According to HSE06, Cs<sub>4</sub>ZnCdSb<sub>2</sub>H<sub>2</sub> (space group Pm, monoclinic) (uniaxial strain ε = -0.5% along [001]) has a longest distance from Cd to its first shell of neighbours of 1.871 Å.
According to rev-vdW-DF2, Mg<sub>2</sub>SO<sub>4</sub> (space group P2/c, monoclinic) (remark: doubtful) has an electron effective mass of 0.60 m_e.
At the r²SCAN+rVV10 level, Pd12AuSn3 (space group P4/mmm) shows a calculated band gap of 0.00 eV.
At the PBEsol level, Al<sub>5</sub>PAs<sub>3</sub>Sb (space group C222, orthorhombic) (ordered, space group C2, 40% unlike pairs) shows a formation energy of -0.37 eV/atom.
At the optB88-vdW level, C4H4O2 (space group P-1) (at 4 GPa) shows an electron effective mass of 2.60 m_e.
At the rev-vdW-DF2 level, SnGe<sub>2</sub>Se<sub>3</sub> (space group P2<sub>1</sub>/m, monoclinic) shows a volume of 25.4 Å³/atom.
At the PBEsol level, Re<sub>5</sub>Al (space group Cmmm, orthorhombic) shows a volume of 14.5 Å³/atom.
According to TM, Hf<sub>2</sub>NiAl<sub>3</sub> (space group R-3m, rhombohedral) has a volume of 15.9 Å³/atom.
At the HSE06 level, FeCoPd4Ni5 (space group Cm) (+3% biaxial strain in the (001) plane) shows a density of states within about 0.4 eV of the Fermi level of 0.306 states/eV per atom, a spin polarisation near the Fermi level of -29.42 % and a largest spin moment on one atom of 3.553 μB.
At the PBEsol level, NaCaClBr<sub>2</sub> (space group Cmcm, orthorhombic) (remark: without LO-TO splitting) shows a highest zone-center phonon of 236 cm-1.
At the r2SCAN level, K<sub>4</sub>NaLiB<sub>2</sub>P<sub>4</sub> (space group Cm, monoclinic) (at 2 GPa) shows an onset of strong absorption (10 per μm) of 2.643 eV, a reflectance at 589 nm of 20.99 %, a refractive index at 589 nm of 2.691, an extinction coefficient at 589 nm of 0.000, a refractive index at 193 nm of 1.803 and an extinction coefficient at 193 nm of 1.216.
According to PBEsol, Ca<sub>2</sub>Pd<sub>4</sub>As<sub>3</sub>Sb (space group P-4m2, tetragonal) (remark: without LO-TO splitting) has a highest zone-center phonon of 243 cm-1.